NaNbTe2 in P-6m2 by r2SCAN+rVV10 => formation energy -0.73 eV/atom